First-principles data

MgTa3Fe8 (space group R3m, rhombohedral) | BEEF-vdW | electronic density of states near the Fermi level (within about 0.4 eV): 0.939 states/eV per atom | spin polarisation in the vicinity of the Fermi level: -9.37 % | maximum local spin moment: 1.893 μ_B